DFT results

hexagonal Zr₃La (P6̄m2, #187) was studied in r2SCAN+SOC, where its density of states within about 0.2 eV of the Fermi level equals 1.087 states/eV per atom and its mean Fermi velocity equals 2.677 10⁵ m/s.

hexagonal Ni₃Ge (P6₃/mmc, #194) was studied in HSE06 hybrid DFT, where its density of states within about 0.2 eV of the Fermi level equals 0.308 states/eV per atom.

tetragonal IrTa₈ (I4/mmm, #139) (using the V₈Ir cell parameters) was studied in r2SCAN meta-GGA, where its density of states within about 0.2 eV of the Fermi level equals 0.508 states/eV per atom.

Within HSE06 hybrid DFT, tetragonal GaCa₄Sb (P4/mmm, #123) is found to have a density of states within about 0.2 eV of the Fermi level of 0.204 states/eV per atom.

orthorhombic SnCu₂Ni (Amm2, #38) was studied in r2SCAN meta-GGA, where its density of states within about 0.2 eV of the Fermi level equals 0.417 states/eV per atom.

Within r2SCAN meta-GGA, trigonal AuGeSb (P3m1, #156) is found to have a density of states within about 0.2 eV of the Fermi level of 0.426 states/eV per atom and a mean Fermi velocity of 11.89 10⁵ m/s.

tetragonal GaAgPdPt (P4mm, #99) (using the PtPdAgAl cell parameters) was studied in HSE06 hybrid DFT, where its density of states within about 0.2 eV of the Fermi level equals 0.212 states/eV per atom and its mean Fermi velocity equals 11.53 10⁵ m/s.

ZrGaSe (P4/nmm) was studied in DFT-LDA, where its density of states within about 0.2 eV of the Fermi level equals 0.494 states/eV per atom.